Relaxed structures from a DFT study of gaseous W(O)Et4; name: tetraethyloxotungsten

They can include metastable forms and fragments. An ion may have rearranged or come apart. Learned potentials proposed many of the starting structures.

The neutral form of W(O)Et4 (8 C, 20 H, 1 O and 1 W atoms, singlet), relaxed in ωB97X-D3(BJ):
30
pbc="F F F"
W -0.175 0.495 -0.022
O -0.078 2.002 -0.781
C 2.206 1.667 1.224
C 0.833 1.205 1.726
H 2.128 2.604 0.655
H 2.902 1.83 2.065
H 2.69 0.925 0.565
H 0.93 0.387 2.458
H 0.292 2.023 2.221
C -1.11 -1.495 1.858
C -1.504 -0.022 1.652
H -1.299 -2.113 0.963
H -0.043 -1.615 2.117
H -1.68 -1.961 2.68
H -1.33 0.534 2.584
H -2.58 0.039 1.438
C 2.035 -0.688 -1.924
C 1.102 -1.03 -0.758
H 2.651 -1.55 -2.226
H 1.468 -0.359 -2.808
H 2.72 0.134 -1.661
H 0.431 -1.874 -1.017
H 1.674 -1.384 0.122
C -1.79 0.084 -2.436
C -2.063 0.057 -0.928
H -0.895 -0.498 -2.718
H -2.631 -0.354 -3
H -1.635 1.113 -2.794
H -2.41 -0.937 -0.603
H -2.841 0.781 -0.649

The cation of W(O)Et4 (8 C, 20 H, 1 O and 1 W atoms, charge +1, doublet), relaxed in ωB97X-D3(BJ):
30
pbc="F F F"
W -0.216 0.44 -0.25
O -0.519 1.893 -0.998
C 1.505 1.476 1.699
C 0.502 1.055 2.778
H 1.084 2.203 0.979
H 2.368 2 2.135
H 1.959 0.617 1.163
H 1.036 0.583 3.618
H 0.007 1.948 3.187
C -0.016 -1.31 1.859
C -0.563 0.06 2.295
H -0.819 -2.028 1.645
H 0.688 -1.329 0.995
H 0.599 -1.713 2.677
H -1.291 -0.13 3.1
H -1.295 0.527 1.565
C 1.499 0.166 -2.796
C 1.208 -0.518 -1.454
H 2.235 -0.412 -3.374
H 0.588 0.258 -3.404
H 1.902 1.179 -2.648
H 0.852 -1.555 -1.609
H 2.143 -0.601 -0.86
C -2.201 -0.58 -2.365
C -1.911 -0.613 -0.864
H -1.372 -1.01 -2.947
H -3.107 -1.159 -2.602
H -2.36 0.453 -2.711
H -1.724 -1.652 -0.525
H -2.784 -0.25 -0.289

The anion of W(O)Et4 (8 C, 20 H, 1 O and 1 W atoms, charge -1, doublet), relaxed in ωB97X-D3(BJ):
30
pbc="F F F"
W -0.125 0.954 -0.155
O -0.062 2.57 -0.713
C 2.574 1.685 1.235
C 1.378 0.748 1.467
H 2.255 2.741 1.246
H 3.372 1.573 1.997
H 3.043 1.513 0.251
H 1.746 -0.294 1.533
H 0.942 0.975 2.46
C -1.469 -0.737 2.11
C -1.555 0.666 1.492
H -1.651 -1.524 1.357
H -0.471 -0.929 2.538
H -2.205 -0.901 2.922
H -1.353 1.418 2.28
H -2.591 0.843 1.147
C 1.004 -1.867 -0.839
C 1.26 -0.396 -1.2
H 1.754 -2.557 -1.274
H 1.027 -2.025 0.254
H 0.014 -2.205 -1.186
H 2.308 -0.147 -0.946
H 1.173 -0.267 -2.295
C -1.546 -0.297 -2.802
C -1.73 -0.061 -1.298
H -0.764 -1.046 -3.01
H -2.471 -0.653 -3.301
H -1.238 0.631 -3.315
H -2.011 -1.011 -0.803
H -2.609 0.599 -1.152

The neutral form of WEt4 (8 C, 20 H and 1 W atoms, triplet), relaxed in ωB97X-D3(BJ):
29
pbc="F F F"
W 0 0 0
C -1.301 2.727 -0.099
C -1.577 1.319 0.449
H -0.377 3.152 0.329
H -2.116 3.437 0.126
H -1.177 2.716 -1.195
H -2.519 0.916 0.025
H -1.722 1.352 1.547
C -1.06 -0.633 -2.76
C 0.222 -0.118 -2.089
H -1.329 -1.639 -2.394
H -1.917 0.03 -2.552
H -0.966 -0.704 -3.857
H 1.078 -0.781 -2.327
H 0.49 0.884 -2.482
C 0.722 -2.901 0.45
C -0.416 -1.918 0.759
H 1.674 -2.567 0.895
H 0.886 -2.998 -0.637
H 0.524 -3.916 0.837
H -0.582 -1.848 1.853
H -1.371 -2.28 0.326
C 1.639 0.807 2.409
C 1.771 0.716 0.882
H 1.42 -0.179 2.853
H 2.558 1.182 2.893
H 0.821 1.486 2.703
H 2.015 1.71 0.454
H 2.61 0.047 0.604

The cation of WEt4 (8 C, 20 H and 1 W atoms, charge +1, doublet), relaxed in ωB97X-D3(BJ):
29
pbc="F F F"
W -0.051 0.182 -0.03
C -2.745 1.067 -0.246
C -1.52 1.509 0.575
H -2.673 1.383 -1.298
H -3.668 1.506 0.163
H -2.895 -0.028 -0.228
H -1.696 1.394 1.661
H -1.271 2.569 0.391
C 0.132 0.948 -2.389
C -0.18 -0.492 -1.955
H -0.654 1.371 -3.028
H 0.176 1.701 -1.544
H 1.112 1.046 -2.872
H -1.162 -0.856 -2.286
H 0.607 -1.214 -2.219
C 0.573 -2.762 0.634
C -0.436 -1.629 0.785
H 1.61 -2.392 0.586
H 0.369 -3.317 -0.293
H 0.513 -3.475 1.471
H -0.284 -1.074 1.771
H -1.485 -1.967 0.793
C 2.25 0.458 1.957
C 1.858 0.76 0.506
H 2.309 -0.625 2.144
H 3.235 0.886 2.199
H 1.53 0.889 2.672
H 1.886 1.853 0.305
H 2.56 0.31 -0.224

The anion of WEt4 (8 C, 20 H and 1 W atoms, charge -1, doublet), relaxed in ωB97X-D3(BJ):
29
pbc="F F F"
W 0.056 -0.018 -0.005
C -2.061 -0.24 -1.401
C -1.094 0.926 -1.565
H -3.001 0.046 -0.901
H -2.303 -0.795 -2.323
H -1.605 -1.063 -0.741
H -0.623 0.964 -2.564
H -1.567 1.903 -1.367
C 2.047 1.343 2.189
C 1.908 0.318 1.056
H 1.894 2.371 1.813
H 1.288 1.179 2.975
H 3.036 1.325 2.693
H 2.072 -0.707 1.477
H 2.732 0.458 0.326
C -1.312 1.344 1.656
C -1.203 -0.173 1.738
H -2.297 1.688 1.303
H -0.554 1.772 0.906
H -1.054 1.893 2.579
H -0.713 -0.525 2.664
H -2.181 -0.675 1.652
C 0.544 -2.192 -2.386
C 1.19 -1.333 -1.291
H 1.275 -2.737 -3.019
H -0.071 -1.578 -3.068
H -0.132 -2.948 -1.947
H 1.863 -1.963 -0.674
H 1.866 -0.584 -1.776

The neutral form of W(O)Et3 (6 C, 15 H, 1 O and 1 W atoms, doublet), relaxed in ωB97X-D3(BJ):
23
pbc="F F F"
W 0.853 0.435 -0.099
O 2.15 1.507 0.094
C -2.147 0.272 -0.521
C -0.974 1.206 -0.862
H -2.389 0.311 0.553
H -3.065 0.528 -1.076
H -1.92 -0.783 -0.762
H -1.161 2.235 -0.512
H -0.851 1.28 -1.964
C 1.104 -1.458 -2.375
C 1.35 -1.486 -0.853
H 0.048 -1.252 -2.621
H 1.357 -2.418 -2.855
H 1.713 -0.683 -2.873
H 2.408 -1.712 -0.636
H 0.75 -2.283 -0.377
C -0.04 1.171 2.751
C 0.42 -0.017 1.903
H -0.902 1.684 2.291
H -0.344 0.863 3.766
H 0.768 1.912 2.851
H 1.265 -0.545 2.379
H -0.393 -0.766 1.797

The cation of W(O)Et3 (6 C, 15 H, 1 O and 1 W atoms, charge +1, singlet), relaxed in ωB97X-D3(BJ):
23
pbc="F F F"
W 0.714 0.162 0.195
O 2.107 1.023 0.472
C -1.781 0.454 -0.822
C -0.534 1.356 -0.91
H -2.361 0.629 0.097
H -2.453 0.618 -1.678
H -1.542 -0.633 -0.865
H -0.686 2.371 -0.515
H -0.134 1.438 -1.937
C 1.221 -1.354 -2.325
C 1.32 -1.531 -0.8
H 0.203 -1.098 -2.659
H 1.496 -2.294 -2.827
H 1.914 -0.577 -2.683
H 2.329 -1.836 -0.482
H 0.603 -2.296 -0.425
C -0.492 1.102 2.727
C -0.004 -0.208 2.087
H -1.239 1.625 2.108
H -0.973 0.892 3.694
H 0.347 1.789 2.911
H 0.774 -0.701 2.696
H -0.831 -0.934 1.94

The anion of W(O)Et3 (6 C, 15 H, 1 O and 1 W atoms, charge -1, triplet), relaxed in ωB97X-D3(BJ):
23
pbc="F F F"
W 0.814 0.594 -0.292
O 2.141 1.699 -0.483
C -2.267 0.486 -0.464
C -1.139 1.518 -0.635
H -2.3 0.094 0.568
H -3.275 0.892 -0.688
H -2.119 -0.385 -1.127
H -1.303 2.355 0.075
H -1.209 1.965 -1.647
C 1.586 -1.713 -2.384
C 1.257 -1.456 -0.907
H 0.75 -1.407 -3.037
H 1.808 -2.777 -2.612
H 2.463 -1.123 -2.702
H 2.087 -1.834 -0.273
H 0.377 -2.065 -0.611
C -0.143 0.964 2.722
C 0.384 -0.094 1.741
H -1.091 1.403 2.364
H -0.331 0.572 3.743
H 0.571 1.8 2.821
H 1.293 -0.568 2.167
H -0.355 -0.92 1.661
